With scalar-relativistic Hartree-Fock, we obtain for the Pd–Te pair (neutral atoms, isolated) (lowest-energy state found, zero impact parameter, as a function of c.m. collision energy) (remark: not checked against measurements) an internuclear separation at closest approach for E = 1000 eV of 0.721 angstrom and an internuclear separation at closest approach for E = 3000 eV of 0.520 angstrom.
With harmonic transition-state theory on optB88-vdW//rev-vdW-DF2, we obtain for the reaction SiH3N(CH3)2* → N(CH3)2* + SiH3* on Si-terminated Mo3Si(110) (remark: the same calculation in rev-vdW-DF2 missed its lab check on barriers; the barrier may be too low, as DFT didn't follow the whole path) a log10 of the forward rate constant in s⁻¹ at 200 °C of -1.7, a log10 of the forward rate constant in s⁻¹ at 300 °C of 1.1, a log10 of the forward rate constant in s⁻¹ at 400 °C of 3.0, a log₁₀(k_−1/s⁻¹), reverse step, per site with θ = 1 for each reacting adsorbate, T = 300 °C of 4.0 and a log10 of the reactive sticking probability at 300 °C of -0.3.
Calculations on an ordered alloy with Ca on 1 of 8 Al sites in AlN (P63mc) (wurtzite structure, neutral Al7CaN8 cell of symmetry Cm, in tension along [0001], other stresses relaxed) with HSE06 on r2SCAN geometries (remark: the cell distorts with no load, and only one orientation of that was followed; on a coarse k-mesh that may miss the band edges) yield a bandgap between the highest occupied and lowest unoccupied states at the maximum of the r2SCAN stress–strain curve (zero if the guest species contributes free carriers) of 1.56 eV.
Calculations on a C atom (bonded to 2 H, O and C) of intact adsorbed BuOH on a-Al2O3 (7.2 OH/nm²) (surface coverage 0.90 nm⁻²) with r2SCAN ΔSCF on r2SCAN+rVV10 geometries (remark: one small patch, and a learned potential made the glass; the surface is metastable, as it has a lower form) yield a binding energy Eb of the carbon 1s level with respect to the vacuum level of the surface without adsorbates (calibrated to one measured line) of 292.40 eV.